At the DFT (LDA) level, Zn2Cd3Sn3O8 (space group P4mm) shows a N(E) within ~0.4 eV of EF of 0.191 states/eV per atom.

According to GFN1-xTB (tight binding), TaW2MoS8 (space group Pmm2, no. 25) (+2.4% uniaxial strain parallel to [100]) has a N(E) within ~0.4 eV of EF of 0.288 states/eV per atom, a strain-induced change in total energy of 4.933 meV per atom and a stress along the uniaxial loading direction (positive for tension) of 3.612 GPa.

At the PBE+D3(BJ) level, ScB7N8 (space group Imm2, no. 44) shows a N(E) within ~0.4 eV of EF of 0.089 states/eV per atom.

According to DFT-PBE, ordered Ta0.5Nb0.5Co2 (space group P-6m2, no. 187) ((0001)-plane biaxial strain: +1.2%) has a N(E) within ~0.4 eV of EF of 1.425 states/eV per atom, a near-EF spin polarization of -8.01 % and a largest local spin magnetic moment μ_spin of 0.784 μ_B.

At the DFT-PBEsol level, Li3Co2NiO6 (space group C2/m, no. 12) shows a N(E) within ~0.4 eV of EF of 0.432 states/eV per atom, a near-EF spin polarization of 39.01 % and a largest local spin magnetic moment μ_spin of 0.822 μ_B.

According to revPBE+SOC, HfMoSi (space group Pnma, no. 62) has a N(E) within ~0.4 eV of EF of 0.429 states/eV per atom.

At the vdW-DF-cx level, TaNbCN (space group P-6, no. 174) shows a N(E) within ~0.4 eV of EF of 0.411 states/eV per atom.

According to DFT-PBEsol, RuNi3Si8 (space group Cmmm, no. 65) (+1% equibiaxial strain in (001), other strain components zero) has a N(E) within ~0.4 eV of EF of 0.248 states/eV per atom, a strain-induced change in total energy of 3.071 meV per atom and a mean in-plane stress σ∥ (positive = tensile) of 3.651 GPa.

At the GFN1-xTB (tight binding) level, Mo3NbS5Se3 (space group P3m1, no. 156) (remark: doubtful: it relaxed to a cell whose proportions differ from the given one's by over 8%) shows a N(E) within ~0.4 eV of EF of 0.264 states/eV per atom, a G_Hill of 20.58 GPa, a Young's modulus (Voigt–Reuss–Hill average) of 54.45 GPa, an elastic stiffness constant C11 of 131.8 GPa, an elastic stiffness constant C12 of 36.41 GPa and an elastic stiffness constant C13 of 12.05 GPa.

According to DFT-PBE, B7N6As (space group I-4m2, no. 119) has a N(E) within ~0.4 eV of EF of 0.065 states/eV per atom.

According to SCAN, LuBa2Cu3O6 (space group P4/mmm, no. 123) (ε = +2.4% along [001], all other strain components zero) (remark: doubtful) has a N(E) within ~0.4 eV of EF of 0.233 states/eV per atom.

At the DFT-PBEsol level, Ru3Co6Ag5 (space group P3m1, no. 156) shows a N(E) within ~0.4 eV of EF of 0.994 states/eV per atom, a near-EF spin polarization of -24.55 % and a largest local spin magnetic moment μ_spin of 1.667 μ_B.

According to vdW-DF-cx, InCuO (space group P2/c) (+4.5% uniaxial strain along [100], other dimensions held) has a N(E) within ~0.4 eV of EF of 0.248 states/eV per atom.

According to DFT-PBEsol, SiNb2N3 (space group P-3m1, no. 164) has a N(E) within ~0.4 eV of EF of 0.326 states/eV per atom.

According to PBE+D3(BJ), TaMoSn2S8 (space group Pmm2) (-0.5% biaxial strain in the (010) plane) has a N(E) within ~0.4 eV of EF of 0.391 states/eV per atom, a strain-induced change in total energy of 0.470 meV per atom and a mean in-plane stress σ∥ (positive = tensile) of -0.745 GPa.

At the DFT-PBE level, TiCoSi (space group Pnma, no. 62) (+3% uniaxial strain parallel to [010]) shows a N(E) within ~0.4 eV of EF of 0.816 states/eV per atom, a strain-induced change in total energy of 6.951 meV per atom and a stress along the uniaxial loading direction (positive for tension) of 5.904 GPa.

At the DFT-PBEsol level, SrLaCoO4 (space group Cmcm, no. 63) shows a N(E) within ~0.4 eV of EF of 0.422 states/eV per atom and a near-EF spin polarization of -58.40 %.

At the DFT-PBE level, MgCo3Ni3Sn6 (space group Cmm2, no. 35) (+1.6% equibiaxial strain in (001), other strain components zero) shows a N(E) within ~0.4 eV of EF of 0.606 states/eV per atom, a near-EF spin polarization of -9.69 % and a largest local spin magnetic moment μ_spin of 0.704 μ_B.

According to DFT-PBEsol, Hf3ZrTi2N6 (space group P-1, no. 2) ((001)-plane biaxial strain: +0.8%) (remark: doubtful: it relaxed to a cell whose proportions differ from the given one's by over 8%) has a N(E) within ~0.4 eV of EF of 0.364 states/eV per atom, a strain-induced change in total energy of 2.105 meV per atom and a mean in-plane stress σ∥ (positive = tensile) of 3.768 GPa.

At the LAK level, Ni6AuCu2Sn3 (space group P-3m1) shows a N(E) within ~0.4 eV of EF of 0.551 states/eV per atom.

At the DFT (LDA) level, Hf4Co7Ge6 (space group Im-3m, no. 229) shows a N(E) within ~0.4 eV of EF of 0.437 states/eV per atom.

According to DFT-PBEsol, SnSTe (space group F-43m, no. 216) has a N(E) within ~0.4 eV of EF of 0.345 states/eV per atom.

According to LDA (VWN), TiMo4Cr3N8 (space group P3m1, no. 156) has a N(E) within ~0.4 eV of EF of 0.566 states/eV per atom.

At the rVV10 level, PtSiCSn (space group P3m1) shows a N(E) within ~0.4 eV of EF of 0.346 states/eV per atom.

According to r2SCAN+rVV10, NbW2MoSe8 (space group P-6m2, no. 187) (keeping the NbW2MoS8 lattice) has a N(E) within ~0.4 eV of EF of 0.211 states/eV per atom.

According to optB86b-vdW, PdNi6Cu2Sn3 (space group P-3m1, no. 164) has a N(E) within ~0.4 eV of EF of 0.553 states/eV per atom.

According to PBE+D3(BJ), ordered PtReS3.5Se0.5 (space group P3m1, no. 156) has a N(E) within ~0.4 eV of EF of 0.706 states/eV per atom, a near-EF spin polarization of 5.02 % and a largest local spin magnetic moment μ_spin of 0.289 μ_B.

At the DFT-PBEsol level, Ti4PtNi3Si4 (space group Pm, no. 6) ((001)-plane biaxial strain: +1.2%) (remark: doubtful: the average over energy may be far from the value at the Fermi level itself, and can even change the other way) shows a N(E) within ~0.4 eV of EF of 0.528 states/eV per atom.

According to DFT-PBE, NbMo7N8 (space group P3m1, no. 156) has a N(E) within ~0.4 eV of EF of 0.443 states/eV per atom.

According to DFT-PBE, ordered AgIn0.5Ga0.5Te2 (space group Ama2, no. 40) ((001)-plane biaxial strain: +1%) has a N(E) within ~0.4 eV of EF of 0.203 states/eV per atom, a strain-induced change in total energy of 0.742 meV per atom and a mean in-plane stress σ∥ (positive = tensile) of 0.348 GPa.

At the DFT-PBEsol level, Mg3Cu5O8 (space group Pm, no. 6) shows a N(E) within ~0.4 eV of EF of 0.805 states/eV per atom, a near-EF spin polarization of -20.49 % and a largest local spin magnetic moment μ_spin of 0.377 μ_B.

At the DFT-PBEsol level, In8NAs4Sb3 (space group P3m1) shows a N(E) within ~0.4 eV of EF of 0.117 states/eV per atom.